Q: What does transition-state theory on optB88-vdW//r²SCAN+rVV10 give for the reaction O-H* + Hf(MeCp)2Me(OMe) → O-Hf(MeCp)2Me* + MeOH (Hf(MeCp)2Me(OMe) = methoxo(methyl)bis(methylcyclopentadienyl)hafnium) at a full inhibitor layer of (dimethylamino)trimethylsilane (bound by SiMe3(NMe2) + H* → SiC3H9* + C2H7N; 2.8 per nm²), less one molecule per cell, on amorphous SiO2 with 4.1 OH per nm² (1.45 nm² cell, gas at 10 Pa) (remark: not checked against measurements; an unconfirmed saddle; one patch of a glass that a learned potential made; the slab has a lower form; with estimated vibrations)?
A: The Arrhenius activation energy referenced to the adsorbed state at 250 °C is 0.75 eV, the common logarithm of the forward reaction rate coefficient (per second, from the adsorbed state) at 250 °C is 3.6, the base-10 logarithm of the reverse rate coefficient in s⁻¹ at 250 °C is 12.0 and the decadic logarithm of the reaction probability per incident molecule at 250 °C is -4.9.